formula, symmetry, functional, longitudinal elastic constant supplied to AMSET [GPa]
AgCuAl2Se4, I-42m, strained cells' stresses (r2SCAN), 97